DFT results

C20Sb3O2F5 in P-1, No. 2
functional: r2SCAN+rVV10
B0: 82 GPa

Cr3ReB4 in Imm2
functional: DFT (PBE)
B0: 317 GPa

RbUO3 in Pm-3m, No. 221
functional: DFT (r2SCAN)
B0: 145 GPa

Pt2HfAl in P6_3/mmc, No. 194
functional: DFT (r2SCAN)
B0: 200 GPa